TaNb2S6H3 in Cm, no. 8
functional: LDA
cell volume per atom: 14.1 A^3/atom

Al3N2As in P63mc, no. 186
functional: PET-OMAD-S (machine-learned potential)
C44: 50.01 GPa
Poisson's ratio (Voigt–Reuss–Hill average): 0.324
polycrystalline longitudinal sound velocity: 7.172 km/s
isotropic aggregate VS: 3.662 km/s
elastic-constant Debye temperature TD: 509.9 K

K3RbBeAs2 in R3m, no. 160
functional: GGA-PBEsol
calculated min. direct gap: 0.970 eV

Cr2Fe in Cmcm, no. 63
functional: GGA-PBEsol
polycrystalline longitudinal sound velocity: 6.894 km/s
isotropic aggregate VS: 3.535 km/s
elastic-constant Debye temperature TD: 530.5 K

In4NSb3 in P3m1
functional: HSE
density of states within about 0.2 eV of the Fermi energy: 0.126 states/eV per atom

In6NP4As in R3, no. 146
functional: LDA
cell volume per atom: 23.4 A^3/atom

LiHfRhPb in F-43m, no. 216
functional: PET-OMAD-S (machine-learned potential)
remark: without LO-TO splitting
highest Γ-point phonon frequency: 360 cm-1

GaAlB3N5 in R3m
functional: DD-r2SCANH+SOC
calculated min. direct gap: 5.567 eV

Mg6TeS5 in P31m, no. 157
functional: GGA-PBEsol
me*: 0.24 m_0

MgHg3S3Te in Pmn21, no. 31
functional: MACE-MPA-0 (machine-learned potential)
lowest q = 0 optical phonon frequency ν_opt (minus sign if imaginary): 18.78 cm-1

Au8SnSi in P-42m, no. 111
functional: GGA-PBEsol
cell volume per atom: 19.1 A^3/atom

Mg4Mn4Si3Ge in I4mm, no. 107
functional: HSE
remark: not the ground state
calculated band-gap energy: 0.00 eV